Sb₄Se₃Te₃, neutral Te vacancy (site 1 of 3) in a sheet, 20-atom cell
functional: DFT-LDA
remark: doubtful
ionization energy: 5.24 eV

K₂CuO₂ (potassium copper oxide), (110) surface slab, about 11 Å thick (on the ordered crystal's own axes)
functional: SCAN+rVV10
ionization energy: 3.75 eV

Sr₂AlGeAs [P2₁/m], (100) slab, 14.6 Å film
functional: optB88-vdW
ionization energy: 3.24 eV

K₂CdGeSe₄, (100) surface slab, about 8 Å thick (on the ordered crystal's own axes), with S for the outermost Se
functional: HISS+SOC
ionization energy: 6.59 eV

ZrSn₄S₁₀ (zirconium tin sulfide) [C2/m], freestanding sheet, 2 layers
functional: r²SCAN+D3(BJ)
ionization energy: 6.96 eV

KNOF₂ [Pnma], (100) slab, 6.9 Å film
functional: DFT (PBEsol)
ionization energy: 6.50 eV

LaFeF₆ (lanthanum iron fluoride) [Fm3̄m], (001) slab, 4.3 Å film
functional: EV93
ionization energy: 5.74 eV

Ga₂Al₃As₂Sb₃ [R3m], (112̄0) slab, 8.4 Å film
functional: DFT (r2SCAN)
ionization energy: 5.13 eV

CdHgSSe [Pmn2₁], (100) slab, 6.3 Å film
functional: hybrid DFT (HSE06)
ionization energy: 6.34 eV

AgInHfS₃ (silver indium hafnium sulfide) [Cmcm], (010) slab, 7.5 Å film
functional: DFT (r2SCAN)
ionization energy: 4.82 eV

GeS, freestanding sheet
functional: DFT (PBEsol)
remark: doubtful
ionization energy: 6.53 eV

Mg2GeO4 [Pbam], (010) surface, 9.0 Å film
functional: DFT (r2SCAN)
ionization energy: 6.75 eV

SrHN [Pnma], (110) slab, 10.4 Å film
functional: r²SCAN+D4
ionization energy: 3.04 eV

SnO [P212121], (010) surface, 5.4 Å film
functional: sX-LDA
ionization energy: 5.72 eV
experiment: SnO (P4/nmm): ionisation energy = 4.65 eV (film, p-type, measured in air, photoelectron spectroscopy in air)

Bi₅Sb₇ (bismuth antimonide) [Cm], (010) slab, 19.9 Å film
functional: hybrid DFT (HSE06)
ionization energy: 4.58 eV

CsZnAs (cesium zinc arsenide) [C2/m], (010) slab, 8.3 Å film
functional: DFT (PBEsol)
ionization energy: 2.47 eV

Tl₂ZrBr₆ (thallium zirconium bromide), (001) surface slab, about 12 Å thick (on the ordered crystal's own axes), with I for the outermost Br
functional: TM
ionization energy: 6.33 eV

KNa₂VO₄ (potassium sodium vanadium oxide), (100) surface slab, about 14 Å thick (on the ordered crystal's own axes), with S for the outermost O
functional: vdW-DF3-opt2
ionization energy: 6.51 eV

half-Heusler VRuSb, (110) slab, 8.4 Å film
functional: MVS
ionization energy: 4.44 eV

BaCaBiBr (barium calcium bismuth bromide) [R3̄m], (101̄1) slab, 4.5 Å film
functional: r²SCAN+rVV10
ionization energy: 4.44 eV

YScN₂ (yttrium scandium nitride) [I4₁/amd], (001) slab, 7.0 Å film
functional: DFT (r2SCAN)
ionization energy: 3.37 eV

layered LiRhO₂, (112̄0) slab, 6.1 Å film
functional: DFT (r2SCAN)
ionization energy: 4.43 eV

SrPuO4 [R-3m], (11-20) surface, 7.8 Å film
functional: LDA+U
ionization energy: 4.90 eV

CaOBr [C2/m], freestanding sheet, 2 layers
functional: DFT-LDA
ionization energy: 7.97 eV